With harmonic transition-state theory on optB88-vdW//rev-vdW-DF2, we obtain for the reaction Ru(EtCp)2* → Ru(cyclo[C(CH2CH3)CCHCHCH])(EtCp)* + H* on Ru(10-15) precovered with 5.9 CO per nm² (simulation cell of 1.69 nm² in the surface plane) (remark: the same calculation in rev-vdW-DF2 missed its lab check on clean surfaces' barriers; an adsorbate's ring lies on the surface, and has nearly left its metal; the barrier may be too low, as DFT didn't follow the whole path; may be too fast, as any rise to the separated fragments isn't counted) a base-10 logarithm of the forward reaction rate constant in s⁻¹ at 200 °C of 11.6, a base-10 logarithm of the forward reaction rate constant in s⁻¹ at 300 °C of 11.9 and a base-10 logarithm of the forward reaction rate constant in s⁻¹ at 400 °C of 12.1.
Calculations on the reaction SiBr2CH3* → CH3* + SiBr2* on Si-terminated Mo5Si3(110) with harmonic transition-state theory on RPBE//rev-vdW-DF2 yield a base-10 logarithm of the forward reaction rate constant in s⁻¹ at 200 °C of 1.9, a base-10 logarithm of the forward reaction rate constant in s⁻¹ at 300 °C of 3.8, a base-10 logarithm of the forward reaction rate constant in s⁻¹ at 400 °C of 5.2 and a log10(k_rev/s⁻¹) at 300 °C, per site at unit coverages of 2.3.
With harmonic transition-state theory on RPBE//rev-vdW-DF2, we obtain for the elementary step CHCHC* + * → CHC* + CH* on Al-terminated Ni₂Al₃(101̄1) (remark: a much lower path may exist) a base-10 logarithm of the forward reaction rate constant in s⁻¹ at 200 °C of -3.5, a base-10 logarithm of the forward reaction rate constant in s⁻¹ at 300 °C of -0.6, a base-10 logarithm of the forward reaction rate constant in s⁻¹ at 400 °C of 1.4 and a log10(k_rev/s⁻¹) at 300 °C, per site at unit coverages of -3.1.
With harmonic transition-state theory on r2SCAN+rVV10//rev-vdW-DF2, we obtain for cyclo[CCH₂CH₂CHCCH₂CHCH]* + * → cyclo[CCH₂CHCHCCH₂CHCH]* + H* over Rh(100) (remark: the same calculation in rev-vdW-DF2 missed its lab check on barriers) a base-10 logarithm of the forward reaction rate constant in s⁻¹ at 200 °C of 10.3, a base-10 logarithm of the forward reaction rate constant in s⁻¹ at 300 °C of 10.7, a base-10 logarithm of the forward reaction rate constant in s⁻¹ at 400 °C of 11.0 and a log10(k_rev/s⁻¹) at 300 °C, per site at unit coverages of 7.1.
Calculations on the loss of one H atom from adsorbed CH₃OH to the Ir(111) surface, leaving CH₂OH* and H*, at a PF₃ precoverage of 2.9 per nm² (simulation cell of 1.03 nm² in the surface plane) with harmonic transition-state theory on r2SCAN+rVV10//rev-vdW-DF2 (remark: the same calculation in rev-vdW-DF2 missed its lab check on clean surfaces' barriers) yield a base-10 logarithm of the forward reaction rate constant in s⁻¹ at 200 °C of 6.2, a base-10 logarithm of the forward reaction rate constant in s⁻¹ at 300 °C of 7.4, a base-10 logarithm of the forward reaction rate constant in s⁻¹ at 400 °C of 8.2 and a log10(k_rev/s⁻¹) at 300 °C, per site at unit coverages of 4.9.
Calculations on Pt(CH₂CHCH₂)₂* + O* → Pt(CH₂CHCH₂)* + CH₂CH(CH₂)O* on Pt(111) with harmonic transition-state theory on r2SCAN+rVV10//rev-vdW-DF2 (remark: the same calculation in rev-vdW-DF2 missed its lab check on barriers; a much lower path may exist; only an estimate, as no saddle converged) yield a log10 of the forward rate constant in site⁻¹ s⁻¹ at 200 °C and unit coverages of -12.0, a log10 of the forward rate constant in site⁻¹ s⁻¹ at 300 °C and unit coverages of -7.1, a log10 of the forward rate constant in site⁻¹ s⁻¹ at 400 °C and unit coverages of -3.7 and a log10(k_rev/s⁻¹) at 300 °C, per site at unit coverages of -6.0.
Calculations on the reaction Ti(CH3)2Cp2* → Ti(CH3)2(Cp)* + (Cp)* on Si/Ti-terminated C54-TiSi2(131) (axes a < b < c) with harmonic transition-state theory on optB88-vdW//rev-vdW-DF2 (remark: the same calculation in rev-vdW-DF2 missed its lab check on barriers; only an estimate, as no saddle converged) yield a base-10 logarithm of the forward reaction rate constant in s⁻¹ at 200 °C of 3.1, a base-10 logarithm of the forward reaction rate constant in s⁻¹ at 300 °C of 5.2, a base-10 logarithm of the forward reaction rate constant in s⁻¹ at 400 °C of 6.8, a log10(k_rev/s⁻¹) at 300 °C, per site at unit coverages of -12.7 and a reactive sticking coefficient at 300 °C (log10) of 0.0.
Calculations on the reaction Hf(N(CH3)2)2(NH3)(Cp)* → Hf(HN(CH3)2)(N(CH3)2)(NH2)(Cp)* on Hf/N-terminated HfN(100) with harmonic transition-state theory on RPBE//rev-vdW-DF2 (remark: a much lower path may exist; further bonds break past the saddle) yield a base-10 logarithm of the forward reaction rate constant in s⁻¹ at 200 °C of 2.4, a base-10 logarithm of the forward reaction rate constant in s⁻¹ at 300 °C of 4.3, a base-10 logarithm of the forward reaction rate constant in s⁻¹ at 400 °C of 5.6 and a common logarithm of the rate constant of the back reaction in s⁻¹ at 300 °C of -2.7.
Calculations on the fragmentation of surface-bound Ni(PF₃)₃ into Ni(PF₃)₂ and PF₃ adsorbates on NiSi(010) (Ni and Si in the terminating layer, unit cell edges b < a < c) with harmonic transition-state theory on optB88-vdW//rev-vdW-DF2 (remark: the same calculation in rev-vdW-DF2 missed its lab check on barriers; the surface itself rearranges) yield a base-10 logarithm of the forward reaction rate constant in s⁻¹ at 200 °C of 10.1, a base-10 logarithm of the forward reaction rate constant in s⁻¹ at 300 °C of 10.4 and a base-10 logarithm of the forward reaction rate constant in s⁻¹ at 400 °C of 10.7.
Calculations on the reaction Co(Me-amd)2* → Co(CH3NC(CH2)NCH3)(Me-amd)* + H* on Si-terminated CoSi2(111) precovered with 2.7 N(CH3)2 per nm² (1.49 nm² cell, Me-amd: N,N'-dimethylacetamidinate) with harmonic transition-state theory on r2SCAN+rVV10//rev-vdW-DF2 (remark: the same calculation in rev-vdW-DF2 missed its lab check on clean surfaces' barriers; an adsorbed state may be short-lived; may be too fast, as any rise to the separated fragments isn't counted; may be bound too weakly, as this method favours another spin) yield a base-10 logarithm of the forward reaction rate constant in s⁻¹ at 200 °C of 7.4, a base-10 logarithm of the forward reaction rate constant in s⁻¹ at 300 °C of 8.4 and a base-10 logarithm of the forward reaction rate constant in s⁻¹ at 400 °C of 9.0.
With harmonic transition-state theory on rev-vdW-DF2, we obtain for the Si₂Cl₆* → SiCl₂SiCl₃* + Cl* step on a CoSi(100) slab with Co/Si termination and 2.6 acac per nm² already adsorbed (1.56 nm² cell, acac: acetylacetonate) (remark: this method missed its lab check on clean surfaces' barriers; getting through the layer probably has a higher barrier; may be too fast, as any rise to the separated fragments isn't counted) a base-10 logarithm of the forward reaction rate constant in s⁻¹ at 200 °C of 2.8, a base-10 logarithm of the forward reaction rate constant in s⁻¹ at 300 °C of 4.3, a base-10 logarithm of the forward reaction rate constant in s⁻¹ at 400 °C of 5.4 and a log10 of the reactive sticking probability at 300 °C, assuming no blocking by the layer of -8.5.
Calculations on splitting of chemisorbed Al(CH₃)F into adsorbed Al(CH₃) and a fluorine adatom on Al-terminated NiAl(100) with harmonic transition-state theory on rev-vdW-DF2 (remark: this method missed its lab check on barriers) yield a base-10 logarithm of the forward reaction rate constant in s⁻¹ at 200 °C of 8.9, a base-10 logarithm of the forward reaction rate constant in s⁻¹ at 300 °C of 9.6, a base-10 logarithm of the forward reaction rate constant in s⁻¹ at 400 °C of 10.1 and a log10(k_rev/s⁻¹) at 300 °C, per site at unit coverages of 5.8.
Calculations on SiH₃N(CH₃)₂* → N(CH₃)₂* + SiH₃* on Mo-precovered, Si-terminated Mo₃Si(110) (17.7 Mo/nm²) (simulation cell of 1.35 nm² in the surface plane) with harmonic transition-state theory on optB88-vdW//rev-vdW-DF2 (remark: the same calculation in rev-vdW-DF2 missed its lab check on clean surfaces' barriers; it may split as it lands; may be too fast, as any rise to the separated fragments isn't counted; further bonds break past the saddle) yield a base-10 logarithm of the forward reaction rate constant in s⁻¹ at 200 °C of 12.1, a base-10 logarithm of the forward reaction rate constant in s⁻¹ at 300 °C of 12.4 and a base-10 logarithm of the forward reaction rate constant in s⁻¹ at 400 °C of 12.6.
Calculations on CH₂CCHC(CH)O* dissociation into CH₂CCHCO* and CH* on the Al/Ru-terminated RuAl(110) surface with harmonic transition-state theory on rev-vdW-DF2 (remark: this method missed its lab check on barriers) yield a base-10 logarithm of the forward reaction rate constant in s⁻¹ at 200 °C of 8.3, a base-10 logarithm of the forward reaction rate constant in s⁻¹ at 300 °C of 9.2, a base-10 logarithm of the forward reaction rate constant in s⁻¹ at 400 °C of 9.8 and a log10(k_rev/s⁻¹) at 300 °C, per site at unit coverages of 4.7.